Calculations on PaCa₂N₃ (C2/m, no. 12) with r2SCAN yield a V/N of 15.4 A^3/atom. With r²SCAN+rVV10, we obtain for Al₂Na₃H₆F₃ (P6₃/m, no. 176) a V/N of 16.7 A^3/atom. With r²SCAN+U, we obtain for Ni₅O₆H₄F₂ (P2/m, no. 10) a V/N of 8.6 A^3/atom. With r2SCAN, we obtain for Sr3SnSe4 (I-43m) a V/N of 30.2 A^3/atom.